DFT results

Rb2NaInF6 [Fm-3m, No. 225] | hybrid DFT (HSE06) | theoretical least direct gap: 7.71 eV | density: 4.20 g/cm³ | energy above competing phases: -32 meV/atom
TlIBr2 [R-3m, No. 166] | DD-r2SCANH with spin-orbit coupling | theoretical band gap: 2.5 eV